{"formula": "rutile tin(IV) oxide", "sg": "P4₂/mnm, no. 136", "xc": "AMSET without the carriers' screening of phonons (r2SCAN's bands fitted to HSE06's, with spin-orbit coupling)", "hole mobility at 900 K (AMSET) [cm² V⁻¹ s⁻¹]": 1, "maximum p-type power factor at 900 K from AMSET [μW/(cm K²)]": 2.4, "S (AMSET, p = 10¹⁹ cm⁻³, T = 900 K) [μV/K]": 479, "peak p-type ZT at 900 K with an assumed lattice thermal conductivity": 0.17, "hole drift mobility along the second-best axis at T = 900 K from AMSET [cm² V⁻¹ s⁻¹]": 1, "1/τ_POP (holes, pure crystal, 900 K) [per ps]": 762.0}